At the r2SCAN level, tetragonal Ta2Hf2GeSi in P4mm shows a density of 12.87 g/cc, an avg. NN distance r_NN of 2.635 Å, an a-axis length of 3.783 Å, a unit cell dimension c of 7.386 Å and an average distance from the Hf site to its 8 nearest neighbors of 2.733 Å.